DFT results

When N on O's site next to interstitial H in cubic Y2O3 (space group Ia-3) (charge +1, spin 1/2, about C1 symmetry, nucleus: Y with 5 O at 2.19 to 2.29 Å, 1 H at 2.43 Å and 1 N at 2.44 Å, 2.44 Å from the atom with the most spin) is calculated with r²SCAN on HSE06 geometries (remark: this charge is never the stable one; the isotropic part lacks core polarization), the isotropic part of the ⁸⁹Y hyperfine tensor is -18.2 MHz and the ⁸⁹Y dipolar hyperfine coupling constant T (A∥ = A_iso + 2T) is -8.31 MHz.